Computed values

We ran r2SCAN+rVV10 on Hf4Lu2SrS12 (C2/m, monoclinic) and found that its net magnetization is 0.00 μ_B/atom.
We ran r²SCAN on RuCrB8 (P2_1/c, monoclinic) and found that its net magnetization is 0.00 μ_B/atom.
We ran r²SCAN on SnCdRhLi (F-43m, cubic) and found that its net magnetization is 0.00 μ_B/atom.
When Ta2S (P4/nmm) is calculated with vdW-DF3-opt2, the net magnetization is 0.00 μ_B/atom.
When Co3BeAl2 (P4/mmm) is calculated with r²SCAN, the net magnetization is 0.00 μ_B/atom.
We ran PBE0 on GdY2Sc3O6(O2)3 (Cm) (remark: the magnetic order is undecided) and found that its net magnetization is 0.39 μ_B/atom.
When AlVOs2 (Fm-3m, cubic) is calculated with r²SCAN, the net magnetization is 0.00 μ_B/atom.
When Mo6AgTe6 (C2/m, monoclinic) is calculated with r2SCAN+rVV10, the net magnetization is 0.00 μ_B/atom.
When Nb14O17 (Cmmm, orthorhombic) is calculated with r²SCAN, the net magnetization is 0.00 μ_B/atom.
When VSiAs (Pnma, orthorhombic) is calculated with GGA-PBEsol, the net magnetization is 0.00 μ_B/atom.
When brownmillerite AlFeCa2O5 is calculated with r2SCAN+U, the net magnetization is 0.00 μ_B/atom.
We ran r2SCAN+rVV10 on BaLa2GeSe2 (Pmma) and found that its net magnetization is 0.00 μ_B/atom.
We ran r²SCAN on ordered Zr0.25Ti0.75O2 (Pca2_1, orthorhombic) and found that its net magnetization is 0.00 μ_B/atom.
When Pt3NiCs2Ge4 (P1, triclinic) is calculated with r²SCAN, the net magnetization is 0.00 μ_B/atom.
When Tl2SiO5 (C2/c, monoclinic) is calculated with r²SCAN, the net magnetization is 0.00 μ_B/atom.
When Ti13Pt19N6 (Pm-3m) is calculated with GGA-PBEsol, the net magnetization is 0.00 μ_B/atom.